First-principles data

At the r2SCAN+U level, rhombohedral F6FeV (space group R-3) shows a V–F nearest-neighbor distance of 1.93 Å and a Fe–F nearest-neighbor distance of 1.94 Å.
At the r²SCAN level, CaLa2HfO6 (space group P21/c) shows a Hf–O nearest-neighbor distance of 2.07 Å, a Ca–O nearest-neighbor distance of 2.30 Å and a La–O nearest-neighbor distance of 2.37 Å.